First-principles data

Fd-3m YIr2(110) on Pnma LaRhO3(100)
functional: r2SCAN+rVV10
shortest nearest-neighbor distance across the interface: 2.02 Å
interface dipole barrier: 0.174 eV

Fm-3m aluminum(100)/C2/m magnesium molybdate (110) stack
functional: r2SCAN+rVV10
remark: this method failed a lab check: work of separation
work of separation: 0.433 J m-2

Pnma magnesium tetraboride (100) grown on R-3c gallium borate (10-14)
functional: r2SCAN+rVV10 with HSE06 band edges
VBO (MgB4 relative to GaBO3): 5.69 eV
CBO (MgB4 relative to GaBO3): 0.0549 eV

Fm-3m lithium oxide (111)/R-3m RbPrSe2(0001) stack
functional: r2SCAN+rVV10
work of separation: 0.184 J m-2
shortest nearest-neighbor distance across the interface: 2.59 Å
interface dipole barrier: 0.298 eV

iron germanide on a silicon(001) substrate
functional: r2SCAN with HSE06 band edges
n-type barrier height: 0.451 eV
p-type barrier height: 0.668 eV

P63/mmc Pt2B(0001) on F-43m CdSe(110)
functional: r2SCAN+rVV10 with HSE06 band edges
remark: this method failed a lab check: a barrier's change between two metals on one substrate
n-type barrier height: 0.000640 eV
p-type barrier height: 1.39 eV

P6_3/mmc magnesium(0001)/Fm-3m copper(111) stack, coincidence cell 2
functional: r2SCAN+rVV10
work of separation: 2.34 J m-2
shortest nearest-neighbor distance across the interface: 2.46 Å
contact potential difference Φ(Mg) − Φ(Cu): -1.09 eV

Cmcm ScGe(001) on Pm-3m LaZn(110), fit 2
functional: r2SCAN+rVV10
work of separation: 1.86 J m-2
shortest nearest-neighbor distance across the interface: 2.57 Å
contact potential difference Φ(ScGe) − Φ(LaZn): 0.556 eV

Im-3m iron(100)/Ibam silicon diselenide (110) stack
functional: r2SCAN+rVV10
shortest nearest-neighbor distance across the interface: 2.35 Å
interface dipole barrier: -0.357 eV

Fm-3m NdTe(100) on P21/c La2Si2O7(001)
functional: r2SCAN+rVV10
remark: this method failed a lab check: work of separation
work of separation: 0.990 J m-2

Pa-3 magnesium ditelluride (110)/Pbcn rhodium(III) oxide (001) stack
functional: r2SCAN+rVV10
work of separation: 2.17 J m-2
shortest nearest-neighbor distance across the interface: 1.96 Å
interface dipole barrier: -1.42 eV

GaSb0.875As0.125/GaSb0.125As0.875 interface, pseudomorphic on GaAs0.5Sb0.5(001)
functional: HSE06 with spin–orbit coupling
CBO (GaSb0.125As0.875 relative to GaSb0.875As0.125): -0.565 eV
VBO (GaSb0.875As0.125 relative to GaSb0.125As0.875): 0.486 eV
calculated energy gap of GaSb0.875As0.125: 0.662 eV
calculated energy gap of GaSb0.125As0.875: 0.584 eV

TiN on In2AsP(001)
functional: r²SCAN
γ_int: 1.51 J m-2

Fm-3m rubidium oxide (111) grown on P4_12_12 silica(101)
functional: r2SCAN+rVV10 with HSE06 band edges
VBO (Rb2O relative to SiO2): 2.95 eV
CBO (Rb2O relative to SiO2): -1.86 eV

AgAlO2 (P6_3/mmc, No. 194)
functional: r²SCAN
ρ: 6.29 g/cm^3
decomposition energy (negative if stable): -59 meV per atom
E_coh per atom: 5.22 eV/atom

R-3m RbLaS2(10-14) grown on R-3c alumina(0001)
functional: r2SCAN+rVV10 with HSE06 band edges
VBO (RbLaS2 relative to Al2O3): 3.06 eV
CBO (RbLaS2 relative to Al2O3): -1.71 eV